Simulation summary

r2SCAN on HSE06 geometries gives a N self-interstitial paired with a N self-interstitial in wurtzite AlN (charge +1, spin 1/2, about C1 symmetry, nucleus: N with 1 N at 1.40 Å and 3 Al at 1.88 to 1.93 Å, 1.4 Å from the atom with the most spin) (remark: in a test radical the isotropic part was over 25% off the all-electron value) an isotropic part of the nitrogen-14 hyperfine tensor of 1.87 MHz and a dipolar hyperfine coupling T of ¹⁴N (A∥ = A_iso + 2T) of 3.77 MHz.
PBEsol on HSE06 geometries predicts that substitutional Zn on the Ga site paired with substitutional Mn on the Ga site in wurtzite GaN (P63mc) (charge +1, spin 1, about Cs symmetry, nucleus: N with 1 Mn at 1.75 Å, 2 Ga at 2.02 Å and 1 Zn at 2.18 Å, 1.75 Å from the atom with the most spin) has an isotropic part of the nitrogen-14 hyperfine tensor of -1.02 MHz, a dipolar hyperfine coupling T of ¹⁴N (A∥ = A_iso + 2T) of -1.53 MHz, an e²Qq/h (¹⁴N) of 0.58 MHz and a net unpaired spin inside the atomic Voronoi polyhedron of 0.038 electrons.
r2SCAN on HSE06 geometries gives H in an interstitial position paired with substitutional C on the N site in c-BN (charge -1, spin 1/2, about Cs symmetry, nucleus: N with 4 B at 1.54 to 1.58 Å, 3.65 Å from the atom with the most spin) (remark: this charge is never the stable one; in a test radical the isotropic part was over 25% off the all-electron value) an isotropic part of the nitrogen-14 hyperfine tensor of 18.2 MHz and a dipolar hyperfine coupling T of ¹⁴N (A∥ = A_iso + 2T) of 0.63 MHz.